Simulation summary

Compound	Symmetry	Method	Remark	E<sub>f</sub> [eV atom⁻¹]
tetragonal Si<sub>4</sub>C	I-4m2	DFT (r2SCAN)	doubtful: it includes the strain energy of another functional's geometry	0.24
HfTaSe4	C2/m	DFT (LDA)	-	-1.06
Al3GaPBi2Sb	Cm	PET-MAD-S 1.6 (machine-learned potential)	-	-0.18
monoclinic ordered Cs<sub>2</sub>Sb<sub>1.5</sub>As<sub>1.5</sub>	Cm	DFT (r2SCAN)	doubtful: it includes the strain energy of another functional's geometry	-0.54